DFT results

NiCu₇ (Fm3̄m)
functional: PET-OMat-S (machine-learned potential)
energy of formation: 0.0 eV per atom

Ba2AgN (R3m)
functional: PET-OMat-S (machine-learned potential)
energy of formation: -0.3 eV per atom

Nd3PbN (Pm-3m)
functional: MACE-MPA-0 (machine-learned potential)
energy of formation: -0.9 eV per atom

In₃NPAs (P3m1)
functional: GGA-PBEsol
energy of formation: 0.0 eV per atom

Hf2IClBr4 (Pm)
functional: r2SCAN+D3(BJ)
energy of formation: -1.7 eV per atom

BaZrS3 (C2/m)
functional: GGA-PBEsol
energy of formation: -1.9 eV per atom

MoMn₂Pt (P4/mmm)
functional: optB88-vdW
remark: doubtful
energy of formation: -0.1 eV per atom

Pb2CuZnO4 (P4/mmm)
functional: vdW-DF-cx
remark: doubtful: it includes the strain energy of another functional's geometry
energy of formation: -1.0 eV per atom

Mg₂Pb₃ (R3̄m)
functional: HSE
energy of formation: 0.0 eV per atom

TiAlC (P4/nmm)
functional: r²SCAN
energy of formation: -0.6 eV per atom

Ta₄Nb₂C₃ (P3m1)
functional: r²SCAN
energy of formation: -0.7 eV per atom

NiGaSb (R3̄m)
functional: SCAN+rVV10
energy of formation: -0.2 eV per atom

InAsS₃Se (P1)
functional: r²SCAN
energy of formation: -0.3 eV per atom

ZrNb₂ReS₈ (P3m1)
functional: optPBE-vdW
remark: doubtful
energy of formation: -1.1 eV per atom

Nb2Fe (I4/mcm)
functional: MACE-MPA-0 (machine-learned potential)
energy of formation: -0.1 eV per atom

Sc₄C₂SbP (P6̄m2)
functional: GGA-PBEsol
energy of formation: -0.9 eV per atom

Cu6TaVS8 (P-4m2)
functional: GGA-PBEsol
energy of formation: -0.6 eV per atom

CaAg₂Ge (R3̄m)
functional: r2SCAN+SOC
energy of formation: -0.2 eV per atom

Sc₂C (Fd3̄m)
functional: optB88-vdW
remark: doubtful: it includes the strain energy of another functional's geometry
energy of formation: -0.6 eV per atom

RbScMnCl₆ (P312)
functional: DFT-LDA
remark: doubtful: it includes the strain energy of another functional's geometry
energy of formation: -2.0 eV per atom

HgGa₄Bi₄Se (R3m)
functional: DFT-LDA
remark: doubtful: it includes the strain energy of another functional's geometry
energy of formation: 0.0 eV per atom

NiAg2Si (I4/mmm)
functional: HSE
energy of formation: 0.2 eV per atom

Ba₂Ag₂AsP (P6̄m2)
functional: DFT-LDA
remark: doubtful: it includes the strain energy of another functional's geometry
energy of formation: -0.8 eV per atom

Zn₃AlO₄ (I4̄2m)
functional: SevenNet-0 (machine-learned potential)
energy of formation: -1.7 eV per atom